{"formula": "NaBaSeF", "sg": "#129", "xc": "r²SCAN+rVV10", "electrons per atom (filled shells, Ba 5p)": 6.0, "band centre from the valence band top (filled shells, Ba 5p) [eV]": -11.72, "electrons per atom (filled shells, Se 4p)": 5.4, "band centre from the valence band top (filled shells, Se 4p) [eV]": -0.72, "electrons per atom (filled shells, F 2p)": 5.8, "band centre from the valence band top (filled shells, F 2p) [eV]": -4.20}
{"formula": "potassium bismuth neptunium oxide (K4BiNp3O12)", "sg": "#12", "xc": "r²SCAN shifted to the HSE06 gap", "refractive index at long wavelengths": 2.15, "electronic permittivity": 4.63, "refractive index at 589 nm": 2.25, "birefringence at long wavelengths": 0.044, "birefringence at 589 nm": 0.075, "Abbe number": 12}
{"formula": "K2AcBiTe4", "sg": "P2/m", "xc": "r²SCAN+rVV10", "electrons per atom (filled shells, K 3p)": 6.0, "band centre from the valence band top (filled shells, K 3p) [eV]": -13.39, "electrons per atom (filled shells, Bi 6s)": 2.0, "band centre from the valence band top (filled shells, Bi 6s) [eV]": -10.18, "electrons per atom (filled shells, Bi 6p)": 2.4, "electrons per atom (filled shells, Ac 6d)": 1.9}
{"formula": "zinc iron oxide (ZnFe2O4)", "sg": "#156", "xc": "r²SCAN+U", "mean Bader basin volume (Zn) [Å³]": 10.4, "mean Bader basin volume (Fe) [Å³]": 7.7, "mean Bader basin volume (O) [Å³]": 12.4}
{"formula": "Na2Ti2Sb2O", "sg": "#139", "xc": "r2SCAN", "log moment slope with log volume": 0.88, "hydrostatic bulk modulus [GPa]": 51.2}
{"formula": "TaZn2", "sg": "P63/mmc", "xc": "r2SCAN", "bulk modulus [GPa]": 168}
{"formula": "La6ZnGe2S14", "sg": "#143", "xc": "r²SCAN shifted to the HSE06 gap", "refractive index at 589 nm (across c)": 2.68, "refractive index at 589 nm (along c)": 2.67}
{"formula": "rubidium mercury palladium chloride (Rb2Hg2PdCl8)", "sg": "#12", "xc": "r²SCAN+rVV10", "mean Bader charge (Rb) [e]": 0.87, "mean Bader charge (Hg) [e]": 0.90, "mean Bader charge (Pd) [e]": 0.66, "mean Bader charge (Cl) [e]": -0.52}
{"formula": "PtGaAl4", "sg": "I41/amd", "xc": "r2SCAN", "plasma frequency [eV]": 5.60, "rms Fermi velocity [×10⁵ m/s]": 9.79, "resistivity times mean free path [×10⁻¹⁶ Ω m²]": 16.8, "lowest plasma frequency [eV]": 5.53, "highest plasma frequency [eV]": 5.75, "resistivity times mean free path along best axis [×10⁻¹⁶ Ω m²]": 16.3}
{"formula": "CaZnOSe", "sg": "#36", "xc": "r2SCAN", "formation energy [eV per atom]": -2.00}
{"formula": "calcium zinc germanide (Ca2Zn3Ge)", "sg": "#26", "xc": "r2SCAN", "volume [Å³ per atom]": 20.4}
{"formula": "cesium yttrium mercury iodide (CsYHgI6)", "sg": "#5", "xc": "r²SCAN+rVV10", "band centre from the valence band top (filled shells, I 5p) [eV]": -1.25}